crystal, space group, system, method, remark, reciprocal of the direction-averaged inverse hole effective mass [m0]
CuGaI4, No. 82, ε_biax = +1.5% in the (001) plane, GGA-PBE, doubtful, 1.586